Calculated properties

formula	symmetry	case	theory	size of cubic forces relative to harmonic forces in per cent for classical thermal motion	% of heat-carrying phonon scattering from 4ph processes	percentage of lattice thermal conductivity from wave-like tunnelling
Li4TiO4	Cmcm	at 300 K	r2SCAN	19	7	7
RhPTe	Pbca	300 K	r2SCAN	12	3	1
Cu6GeNbS8	P6_3mc	600 K	r2SCAN	29	21	9
PdSeO3 (palladium selenite)	Pnma	600 K	r2SCAN	23	25	12
Lu3AlO6	Cmc2_1	300 K	r2SCAN	15	6	7
SrCaMnGaO5	C2	at 600 K	r2SCAN+U	24	11	36
ZnAlSbTe	R3m	at 300 K	r2SCAN+rVV10	19	16	0.00
Sr2Sn	Pnma	600 K	r2SCAN	27	15	27
SrCaSeS	R3m	300 K	r2SCAN+rVV10	18	8	1
RbHoO2	R-3m	300 K	r2SCAN	18	13	2
RhSbS4	C2/m	at 600 K	r2SCAN+rVV10	19	7	1
TlPrTe2	R-3m	300 K	r2SCAN+rVV10	23	17	6